Relaxed structures from a DFT study of interstitial H near the interface of SiO2 on the polar faces of 4H-SiC (model 3)

They can include metastable forms and reference structures, such as a clean host or a free molecule. Learned potentials proposed many of the starting structures, and made any amorphous part.

A periodic cell (C182H17O124Si238, charge +1), relaxed in HSE06:
561
Lattice="10.6704 11.089 0 -11.524 11.089 0 -0.2774 0.1456 26.3739" pbc="T T T"
C 4.116 4.494 0.613
C 3.274 7.484 0.601
C 3.689 15.584 0.611
C 2.844 18.574 0.594
C -0.971 3.014 0.739
C -5.593 9.646 0.687
C 5.506 9.645 0.689
C -3.494 11.878 0.68
C 7.603 11.878 0.68
C -6.498 12.615 0.709
C 4.599 12.616 0.708
C -1.397 14.102 0.738
C -4.394 14.854 0.686
C 6.703 14.854 0.684
C 0.035 0.055 0.756
C 1.954 2.183 0.755
C 1.151 5.222 0.755
C -1.805 5.969 0.8
C -4.79 6.71 0.769
C 6.309 6.71 0.77
C 0.332 8.173 0.799
C -2.589 8.98 0.82
C 8.51 8.982 0.821
C -8.689 10.413 0.838
C 2.409 10.413 0.838
C -0.391 11.144 0.755
C 1.527 13.272 0.754
C 0.724 16.31 0.754
C -2.23 17.057 0.8
C -0.096 19.262 0.799
Si -7.814 13.84 1.242
Si 3.283 13.841 1.242
Si 0.723 3.498 1.344
Si -2.254 4.244 1.326
Si 2.863 5.74 1.271
Si -6.09 7.942 1.306
Si 5.01 7.942 1.309
Si -6.913 10.884 1.287
Si 4.184 10.886 1.286
Si -1.755 12.354 1.281
Si 9.342 12.354 1.28
Si -4.79 13.116 1.314
Si 6.307 13.117 1.315
Si 0.297 14.587 1.344
Si -2.679 15.332 1.326
Si -5.68 16.071 1.307
Si 5.416 16.071 1.307
Si 2.435 16.83 1.27
Si -0.109 6.457 1.373
Si -3.073 7.205 1.353
Si 2.027 8.66 1.378
Si -0.872 9.447 1.41
Si -3.925 10.183 1.371
Si 7.173 10.184 1.373
Si -0.534 17.546 1.374
Si -3.497 18.295 1.351
Si 1.6 19.748 1.378
Si -1.297 20.536 1.412
Si -9.902 11.633 1.626
Si 1.196 11.635 1.626
C 0.744 3.499 3.237
C -2.246 4.237 3.22
C 2.882 5.731 3.183
C -3.085 7.216 3.236
C -6.091 7.941 3.203
C 5.008 7.942 3.205
C -3.934 10.162 3.244
C 7.164 10.164 3.244
C -6.931 10.887 3.202
C 4.166 10.889 3.201
C -1.797 12.365 3.205
C 9.3 12.366 3.204
C -4.799 13.11 3.203
C 6.298 13.111 3.204
C -7.805 13.85 3.17
C 3.293 13.851 3.169
C 0.318 14.588 3.236
C -2.671 15.326 3.219
C -5.668 16.069 3.198
C 5.429 16.07 3.198
C 2.456 16.82 3.182
C -3.509 18.306 3.234
C -0.101 6.46 3.257
C 2.037 8.667 3.265
C -0.924 9.427 3.287
C -0.526 17.549 3.257
C 1.611 19.755 3.265
C -1.349 20.516 3.289
C -9.912 11.632 3.416
C 1.185 11.634 3.416
Si 2.456 4.002 3.826
Si -3.525 5.475 3.837
Si 4.581 6.216 3.828
Si -4.378 8.433 3.849
Si 6.724 8.434 3.845
Si -5.226 11.386 3.847
Si 5.872 11.388 3.847
Si -3.087 13.598 3.836
Si 8.009 13.599 3.837
Si -6.089 14.343 3.815
Si 5.007 14.346 3.819
Si 2.03 15.092 3.829
Si -3.948 16.565 3.832
Si 4.154 17.305 3.832
Si 0.308 1.792 3.904
Si -0.537 4.736 3.858
Si 1.608 6.945 3.868
Si -1.376 7.699 3.877
Si -7.357 9.169 3.862
Si 3.741 9.172 3.858
Si 0.763 9.889 3.942
Si -2.221 10.654 3.873
Si 8.878 10.653 3.873
Si -8.182 12.134 3.883
Si 2.915 12.139 3.886
Si -0.119 12.884 3.907
Si -0.961 15.826 3.86
Si 1.182 18.033 3.872
Si -1.799 18.786 3.879
Si 0.339 20.974 3.946
C 2.461 4.001 5.735
C -3.521 5.476 5.735
C 4.586 6.218 5.729
C -4.378 8.428 5.743
C 6.725 8.43 5.737
C -5.225 11.383 5.741
C 5.873 11.384 5.741
C -3.089 13.601 5.736
C 8.009 13.602 5.737
C -6.082 14.344 5.716
C 5.014 14.346 5.72
C 2.034 15.09 5.732
C -3.943 16.566 5.728
C 4.159 17.306 5.729
C 0.319 1.785 5.784
C -0.527 4.74 5.753
C 1.61 6.952 5.766
C -1.382 7.699 5.767
C -7.359 9.173 5.757
C 3.739 9.176 5.753
C 0.756 9.905 5.815
C -2.231 10.649 5.765
C 8.869 10.649 5.766
C -8.197 12.13 5.769
C 2.901 12.136 5.772
C -0.108 12.878 5.787
C -0.952 15.829 5.754
C 1.184 18.04 5.764
C -1.804 18.785 5.769
C 0.334 20.99 5.819
Si -4.801 13.109 6.345
Si 6.295 13.113 6.347
Si -5.651 16.072 6.329
Si 5.437 16.073 6.347
Si 0.753 3.509 6.37
Si -2.236 4.243 6.354
Si 2.887 5.722 6.36
Si -0.103 6.469 6.373
Si -3.093 7.201 6.364
Si -6.085 7.935 6.369
Si 5.02 7.942 6.351
Si 2.037 8.678 6.392
Si -0.957 9.418 6.408
Si -3.943 10.148 6.368
Si 7.157 10.151 6.365
Si -6.926 10.891 6.38
Si 4.171 10.898 6.379
Si -9.914 11.64 6.4
Si 1.183 11.646 6.401
Si -1.812 12.374 6.381
Si 9.285 12.374 6.381
Si -7.782 13.854 6.352
Si 3.314 13.865 6.366
Si 0.331 14.604 6.382
Si -2.658 15.332 6.351
Si 2.46 16.81 6.373
Si -0.521 17.554 6.385
Si -3.513 18.29 6.36
Si 1.614 19.757 6.408
Si -1.381 20.504 6.409
C -2.224 4.249 8.238
C -3.085 7.204 8.249
C 5.023 7.942 8.24
C -4.805 13.106 8.23
C 6.294 13.109 8.23
C -7.792 13.848 8.235
C 3.307 13.862 8.248
C -2.649 15.337 8.233
C -5.647 16.075 8.216
C 5.436 16.074 8.234
C -3.508 18.292 8.244
C 0.759 3.504 8.261
C 2.886 5.726 8.285
C -0.099 6.483 8.266
C -6.088 7.933 8.258
C 2.028 8.688 8.283
C -0.953 9.421 8.3
C -3.941 10.14 8.256
C 7.16 10.142 8.253
C -6.935 10.89 8.264
C 4.162 10.893 8.264
C -9.918 11.643 8.296
C 1.177 11.646 8.297
C -1.808 12.369 8.256
C 9.291 12.37 8.258
C 0.336 14.603 8.271
C 2.456 16.813 8.263
C -0.516 17.564 8.275
C 1.609 19.763 8.297
C -1.378 20.509 8.3
Si -3.941 3.754 8.832
Si -4.358 14.837 8.825
Si -7.335 15.546 8.822
Si 2.04 2.277 8.914
Si -0.954 3.001 8.874
Si 1.139 5.227 8.854
Si -1.805 5.98 8.878
Si -4.791 6.712 8.863
Si 6.316 6.714 8.853
Si 3.321 7.488 8.855
Si 0.326 8.202 8.938
Si -2.656 8.916 8.917
Si -5.653 9.655 8.882
Si 5.451 9.667 8.877
Si -8.639 10.399 8.915
Si 2.457 10.411 8.916
Si -0.536 11.149 8.928
Si 10.562 11.145 8.927
Si -3.515 11.869 8.858
Si 7.582 11.873 8.855
Si -6.519 12.618 8.87
Si 4.576 12.629 8.868
Si 1.614 13.375 8.916
Si -1.375 14.092 8.869
Si 3.726 15.578 8.884
Si 0.755 16.329 8.909
Si -2.221 17.068 8.874
Si 2.88 18.526 8.919
Si -0.097 19.284 8.942
Si -3.078 20.005 8.914
C -3.93 3.758 10.695
C -4.779 6.716 10.739
C -3.524 11.859 10.729
C 7.576 11.861 10.723
C -1.376 14.081 10.747
C -4.363 14.843 10.688
C -7.352 15.552 10.731
C -5.206 17.804 10.732
C -0.116 0.066 10.836
C -0.938 2.999 10.757
C 1.157 5.239 10.778
C -1.772 5.986 10.765
C 3.31 7.475 10.785
C -2.643 8.906 10.83
C -5.658 9.652 10.767
C 5.443 9.65 10.763
C -8.644 10.406 10.809
C 2.453 10.402 10.815
C -0.543 11.156 10.837
C -6.538 12.629 10.757
C 4.566 12.623 10.751
C -9.479 13.378 10.828
C 1.618 13.379 10.823
C 3.718 15.577 10.776
C 0.749 16.331 10.807
C -2.206 17.073 10.758
C 2.871 18.521 10.826
C -3.07 19.994 10.826
Si 2.895 5.723 10.925
C 0.337 8.214 10.862
C -0.092 19.299 10.86
Si -2.213 4.25 11.312
Si -5.224 4.987 11.297
Si -4.805 13.109 11.275
Si 6.294 13.113 11.271
Si -2.642 15.336 11.299
Si -5.634 16.079 11.293
Si 0.748 3.504 11.429
Si -3.078 7.161 11.43
Si -6.076 7.918 11.384
Si 5.043 7.923 11.384
Si -3.947 10.14 11.382
Si 7.157 10.143 11.376
Si -6.931 10.891 11.392
Si 4.171 10.894 11.389
Si -9.922 11.642 11.438
Si 1.176 11.654 11.435
Si -1.861 12.385 11.422
Si 9.238 12.383 11.418
Si 0.31 14.608 11.406
Si -3.497 18.249 11.428
Si -0.091 6.497 11.469
Si -9.048 8.694 11.486
Si 2.034 8.704 11.505
Si -0.955 9.446 11.512
Si -7.777 13.859 11.484
Si 3.333 13.869 11.466
Si 2.444 16.791 11.47
Si -0.513 17.568 11.458
Si -1.376 20.526 11.508
H 2.55 5.531 12.765
C -2.18 4.264 13.135
C -5.242 4.992 13.11
C -4.815 13.088 13.081
C 6.287 13.093 13.078
C -2.624 15.349 13.117
C -5.694 16.072 13.101
C 7.138 10.117 13.246
C 0.726 3.531 13.319
C -6.072 7.883 13.255
C 5.018 7.88 13.254
C -3.962 10.113 13.254
C -6.914 10.888 13.277
C 4.19 10.887 13.272
C -9.925 11.678 13.32
C 1.177 11.688 13.315
C -1.919 12.398 13.346
C 9.176 12.397 13.332
C 0.276 14.616 13.284
C -0.059 6.497 13.384
C -3.076 7.11 13.351
C -9.017 8.723 13.416
C 2.079 8.718 13.449
C 3.367 13.875 13.445
C 2.435 16.769 13.427
C -0.493 17.582 13.376
C -3.507 18.197 13.352
C -0.948 9.468 13.47
C -7.741 13.878 13.476
C -1.376 20.552 13.465
Si 0.226 1.79 13.838
Si -2.819 2.661 13.846
C 2.841 5.673 13.831
Si -4.363 8.355 13.833
Si 6.741 8.365 13.83
Si -5.203 11.425 13.767
Si 5.899 11.432 13.761
Si -0.193 12.896 13.835
Si -3.247 13.749 13.843
Si -0.579 4.771 13.905
Si -3.565 5.269 13.869
Si 4.671 6.15 13.914
Si -8.175 12.105 13.931
Si 2.931 12.119 13.917
Si -5.877 14.387 13.883
Si 5.22 14.396 13.875
Si -1.018 15.857 13.882
Si -3.998 16.354 13.862
Si 4.203 17.23 13.855
Si -1.398 7.693 14.004
Si -7.244 9.16 13.956
Si 3.858 9.17 13.967
Si -2.328 10.67 13.991
Si 8.775 10.669 13.984
Si 1.958 15.009 14.032
Si 1.221 18.089 14.03
Si -1.816 18.775 14.004
Si -10.296 9.984 14.056
Si 0.795 10.013 14.068
Si 2.372 3.852 14.192
Si 1.583 7.052 14.17
C -3.937 3.734 15.088
C -4.366 14.825 15.083
O 0.033 1.821 15.444
O -5.075 11.655 15.379
O 6.029 11.662 15.373
O -0.341 12.97 15.444
O -0.832 4.858 15.538
O 5.052 5.978 15.491
H -1.417 7.657 15.484
O -4.392 8.25 15.455
O 6.72 8.298 15.453
O 2.991 11.924 15.537
O -1.335 15.928 15.509
O 4.427 17.022 15.463
H -1.839 18.749 15.485
O -6.867 9.141 15.582
O 4.234 9.13 15.594
O -2.646 10.683 15.622
O 8.46 10.699 15.615
O -8.148 11.932 15.555
O -10.089 10.205 15.7
O 0.989 10.275 15.705
O 1.617 14.735 15.66
O 1.347 18.296 15.663
O 2.01 3.508 15.777
O 1.549 7.331 15.787
H -3.936 3.726 16.172
H -4.36 14.828 16.168
Si -3.992 11.103 16.446
Si 7.119 11.129 16.44
Si -5.547 8.739 16.479
Si 5.572 8.772 16.49
Si 0.58 13.754 16.509
Si 0.917 2.549 16.572
Si -9.153 11.212 16.601
Si 1.954 11.27 16.593
Si -0.564 4.856 17.134
Si 4.774 6.092 17.071
Si -1.022 15.986 17.095
Si 4.279 17.13 17.06
Si 1.433 17.854 17.22
O 3.21 5.951 17.326
Si 1.834 6.76 17.279
O -4.8 9.946 17.26
O 6.308 9.983 17.267
O 1.275 12.558 17.325
O -9.928 12.425 17.369
O -0.112 3.349 17.523
O -5.885 7.525 17.488
O 5.263 7.571 17.523
O -3.619 12.281 17.462
O 7.492 12.311 17.452
O -0.43 14.535 17.498
O 0.153 16.976 17.476
O 2.744 16.967 17.472
O 0.693 5.715 17.589
O -8.366 10.515 17.811
O 2.68 10.525 17.813
O 5.072 15.942 17.788
O -6.027 15.981 17.84
O -1.742 5.535 18.014
O -2.201 16.592 18.029
O 1.397 18.938 18.417
O 1.834 7.79 18.515
Si -3.923 12.748 18.956
Si 7.182 12.76 18.953
O -4.491 14.259 18.989
O 6.611 14.268 19
Si -5.79 15.189 19.225
Si 5.294 15.185 19.196
O -0.595 7.653 19.45
Si -8.511 10.531 19.426
Si 2.569 10.529 19.43
O -1.01 18.738 19.432
Si -1.478 6.278 19.457
Si -1.904 17.369 19.45
O -7.051 14.265 19.638
O 4.041 14.253 19.617
O -4.996 11.768 19.684
O 6.112 11.77 19.672
Si 0.489 19.308 19.721
Si 0.896 8.215 19.778
O -9.934 9.829 19.833
O -2.53 12.683 19.776
O 8.573 12.69 19.776
O -7.261 9.621 19.926
O 3.828 9.618 19.91
O 1.154 9.823 19.856
O -2.936 6.681 19.994
O -3.356 17.793 19.997
O -8.455 12.032 20.051
O 2.63 12.027 20.057
O -5.121 5.214 20.329
O -0.705 5.173 20.367
O -5.508 16.285 20.372
O -1.13 16.274 20.372
O 5.851 7.847 20.52
O -5.225 7.863 20.517
Si -4.332 6.547 20.784
Si -7.676 13.268 20.763
Si 3.419 13.266 20.753
Si -4.746 17.645 20.796
Si -6.318 8.935 21.044
Si 4.764 8.932 21.036
O 1.316 7.637 21.238
O 0.942 18.717 21.17
Si -5.244 11.688 21.295
Si 5.855 11.684 21.281
Si -2.468 12.764 21.383
Si 8.629 12.764 21.384
O -5.506 10.158 21.747
O 5.585 10.154 21.73
O -6.5 12.623 21.67
O 4.601 12.622 21.653
O 2.508 14.144 21.749
O -1.667 3.166 21.826
Si -0.744 4.481 21.826
O -8.596 14.145 21.753
O -2.087 14.254 21.817
Si -1.166 15.572 21.825
O 3.788 8.15 22.048
O -1.408 11.725 22.006
O 9.692 11.729 22.007
O -3.922 12.327 21.974
O 7.176 12.318 21.968
O 2.788 5.71 22.103
O -7.282 8.137 22.054
O 2.37 16.793 22.098
Si 2.459 7.283 22.327
Si 2.047 18.369 22.302
O 0.7 4.142 22.433
O -3.983 6.366 22.357
O 0.278 15.23 22.428
O -4.391 17.493 22.369
Si 2.298 4.257 22.623
Si 1.877 15.344 22.619
O -1.458 5.532 22.799
O -1.882 16.611 22.811
O -2.331 9.62 23.278
O 8.762 9.628 23.28
Si -2.85 5.983 23.431
Si -3.265 17.084 23.441
Si -1.594 11.051 23.454
Si 9.503 11.057 23.455
O 2.025 7.592 23.892
O 1.599 18.688 23.864
O -11.223 11.045 24.125
O -0.125 11.043 24.124
O 2.705 4.191 24.206
O 2.281 15.277 24.203
O -2.444 7.264 24.306
O -2.842 18.362 24.315
Si -3.029 8.733 24.435
Si -3.448 19.824 24.439
O -3.347 4.909 24.501
O -4.635 8.635 24.538
O 6.471 8.622 24.546
O -2.505 11.9 24.472
O 8.594 11.912 24.471
O -3.789 16.02 24.508
O -6.257 15.194 24.628
O 4.844 15.209 24.624
O -7.129 9.106 24.701
O 3.977 9.097 24.704
O -5.149 11.114 24.688
O 5.957 11.101 24.685
O -4.364 13.526 24.677
O 6.711 13.515 24.678
O 4.084 6.395 24.777
O 3.649 17.488 24.772
Si 3.912 4.813 25.116
Si -7.924 7.728 25.056
Si 3.182 7.723 25.07
Si 3.484 15.906 25.113
Si -5.71 9.679 25.206
Si 5.395 9.67 25.209
Si -3.934 12.082 25.2
Si 7.162 12.079 25.2
Si -4.773 14.965 25.206
Si 6.323 14.962 25.205
Si -10.702 11.488 25.576
Si 0.395 11.488 25.575
O 1.364 1.969 25.731
O 0.938 13.057 25.73
O -2.542 9.408 25.812
O 8.555 9.42 25.814
O -9.356 10.556 25.806
O 1.742 10.555 25.806
H -1.213 3.183 26.015
H 0.82 5.36 26.031
H -5.049 6.858 26.048
H -6.769 12.744 25.985
H 4.33 12.744 25.984
H -1.639 14.271 26.014
H 0.392 16.449 26.03
H -2.052 6.134 26.085
H 6.049 6.858 26.05
H 0.053 8.33 26.076
H -2.475 17.222 26.085
H -0.375 19.419 26.077
